Simulation summary

Calculations on the band of the rock of CH3 bonded to N (the 3rd highest in wavenumber of 3 such; 4 modes per cell) at the reacting site after the step O-SiMe3* + ZrCp(NMe2)3 → O-Zr(C5H5)(NMe2)2* + SiMe3(NMe2) (earlier: SiMe3(NMe2) binds at O-H and loses NMe2 as HNMe2) on α-cristobalite SiO2(101) with 4.9 single silanols per nm² (1.6 nm² cell) with r2SCAN+rVV10 (remark: such values missed their lab check in r2SCAN+rVV10; the product may have lower forms) yield a harmonic wavenumber (intensity-weighted mean) of 1083 cm-1 and a harmonic wavenumber with D in place of H of 827 cm-1.